Computed values

Nb8W2Mo in C2/m, (110) surface, 8.5 Å film by MS0 (remark: doubtful: it includes the strain energy of another functional's geometry) → surface energy 2.78 J/m2
V11Ru in C2/m, no. 12 by PBEsol → lattice constant a 7.255 Å, lattice constant b 12.47 Å, lattice constant c 4.196 Å
Mg3Zn2CdSe3Te3 in Cm by HSE06 → calculated band gap 2.23 eV
orthorhombic MnAl6, Pt replacing Mn, 1 out of 6 by LDA (remark: doubtful: it includes the strain energy of another functional's geometry) → substitution energy -1.08 eV
Ti4AuN3 in P6_3/mmc, no. 194, Cl replacing N (site 1 of 2), x_Cl = 16.7% by PBEsol → density of states within about 0.4 eV of the Fermi level 0.569 states/eV per atom
LiUN2 (001) in I4_1/amd, no. 141, 11.0 Å thick film by PBEsol+SOC (remark: doubtful) → surface energy 0.89 J/m2
HfZrMoSi2 in Cmmm by LDA → energy of formation -0.85 eV/atom
CsPdBr3 (010) in C2/m, no. 12, 10.7 Å thick film by mBEEF → electron affinity 4.70 eV